First-principles data

SnZrPb₂O₆ (Amm2), under 3 GPa by GGA-PBEsol → theoretical direct band gap 2.514 eV
SiGa (F4̄3m) by DFT-LDA → formation energy 0.31 eV atom⁻¹
ottemannite Sn₂S₃ (Pnma), (010)-plane biaxial strain: +3% by rVV10 → distance from tin to the furthest atom in its first coordination sphere 3.524 angstrom, strain component in the direction normal to (010) -1.363 %
InMo₃Se₃ (P6₃/m) by DFT-LDA → formation energy -0.44 eV atom⁻¹
Ge₂PBr, two-dimensional crystal, biaxial strain ε∥ = +1% by MACE-MPA-0 (machine-learned potential) → total energy per atom referenced to zero strain 0.962 meV atom⁻¹, mean normal membrane stress (tension positive) 0.690 N/m
V₂Se₅ (Cmmm) by GGA-PBE → net magnetic moment μ 0.13 μB per atom
La2Mn2N3Cl3 (P-6m2), on the lattice of In2Mn2N3Cl3 by GGA-PBE → electronic DOS in a window of about ±0.2 eV centered on the Fermi energy 0.209 states/eV per atom, spin polarization ratio near the Fermi energy 69.05 %, largest single-site spin moment (m_max) 3.474 μB
α-Zr (P6₃/mmc) by GGA-PBEsol → electronic DOS in a window of about ±0.2 eV centered on the Fermi energy 1.010 states/eV per atom, average Fermi velocity 3.394 10⁵ m/s, direction-averaged Drude plasma frequency 4.158 eV, ħω_p,ab 3.977 eV, Drude plasma energy ħω_p along the c axis 4.499 eV, product of resistivity and electron mean free path, averaged over directions 12.42 10⁻¹⁶ Ω m²
ordered Ta₀.₅Nb₀.₅Si₂ (P2) by SCAN → theoretical band gap 0.00 eV
AlGa₂P₂Sb (Cm) by GGA-PBE → formation energy -0.34 eV atom⁻¹
Ti₃SnPb₂O₉ (P4/mmm), under 8 GPa by PBE0 → theoretical direct band gap 3.037 eV
Ru₇Nb₂Ta₅ (P4/mmm), (001)-plane biaxial strain: +1.5% by GGA-PBEsol → a 3.067 angstrom, c-axis lattice parameter 23.44 angstrom, D_calc 13.54 g/cm3, average distance from each atom to its closest neighbor 2.699 angstrom, shortest Ta–neighbor distance in the first coordination shell 2.643 angstrom, distance from tantalum to the furthest atom in its first coordination sphere 3.369 angstrom